Computed values

In2O3 with an amorphous structure, In atom (bonded to 6 O; to 5 O without the defect; 3.29 Å from the defect) at interstitial H (charge -1; as a hydroxyl; nearest metals In at 2.6 Å, In at 2.7 Å, In at 2.7 Å, In at 2.8 Å and In at 2.9 Å)
functional: HSE06 on r2SCAN geometries
remark: such values missed their lab check, which had only other elements; a learned potential made the glass; it may ionize in a larger cell; metals trap two of the electrons, and in HSE06 such forms are almost never as stable as charge +1
¹¹⁵In NMR quadrupolar coupling parameter C_Q: -80 MHz

bare Mo(110) slab, MoCl5 adsorbed on a full inhibitor layer of butylphosphonic acid (bound by BuPO3H2 → PC4H10O3* + ½ H2; 5.9 per nm²), less one molecule per cell,, 1.54 nm² supercell, gas pressure 10 Pa
functional: transition-state theory on rev-vdW-DF2//r2SCAN+rVV10
remark: not checked against measurements; each molecule is taken to wait as the bound ion; the adsorbed precursor is ionized, so this holds only at about one per cell; the reference layer relaxed to a lower form; with estimated vibrations
log10 θ_mol,eq (fractional, non-reactive) at 400 °C: -0.3

amorphous Al2O3 with 7.2 OH per nm², HfCl4 adsorbed on a full inhibitor layer of (dimethylamino)trimethylsilane (bound by SiMe3(NMe2) + H* → SiC3H9* + C2H7N; 2.7 per nm²), less one molecule per cell,, 1.11 nm² cell
functional: transition-state theory on ωB97M-V//r2SCAN+rVV10
remark: not checked against measurements; one patch of a glass that a learned potential made; the slab has a lower form; with estimated vibrations
activation energy for molecular desorption from the Arrhenius equation at 250 °C: 1.96 eV
base-10 logarithm of the rate constant for desorption of the intact molecule in s⁻¹ at 150 °C: -5.0
base-10 logarithm of the rate constant for desorption of the intact molecule in s⁻¹ at 250 °C: -0.5
base-10 logarithm of the rate constant for desorption of the intact molecule in s⁻¹ at 350 °C: 2.5

2×1-reconstructed Si(100) with both atoms of each dimer terminated by one H apiece, ethanol adsorbed, 1.18 nm² supercell, gas pressure 10 Pa
functional: transition-state theory on r2SCAN+rVV10
remark: not checked against measurements
log10 θ_mol,eq (fractional, non-reactive) at 250 °C: -8.8